Calculated properties

| crystal | symmetry | case | method | distance of the deepest anion-vacancy transition level from the closest band edge in HSE06 [eV] | donor level below the CBM (HSE06) [eV] |
|---|---|---|---|---|---|
| LiCuCdGeS4 | Pc | vacancy on the S sublattice | the study of a defect in HSE06 (with r²SCAN's lattice and size correction) | 0.49 | 1.93 |